rhombohedral double perovskite lanthanum nickel manganite, transition: Curie
functional: PBE+U linear response, Monte Carlo
TC (linear response): 310 K
experiment: La2NiMnO6 (double perovskite): Curie temperature 275 K